DFT results

formula & system & functional & density [g/cm³] & effective polar phonon frequency [cm^-1] \\
\hline
monoclinic (P21/c) HfO2 with Ca on 3.12% of the cation sites and W on 3.12% of the cation sites & stress-free, one quasi-random Hf30CaWO64 cell & r2SCAN+rVV10 & 9.998 & 341 \\